r²SCAN+rVV10 gives CdBe4Te5 (space group P-4m2) (temperature: 300) a κph ∥ c (300 K, BTE, r2SCAN) of 4.08 W/(m K).